Calculated properties

Task: estimate the r²SCAN result for Al₄₈Ge₁₁O₉₆C (space group No. 12).
Answer: calculated band gap Eg 4.43 eV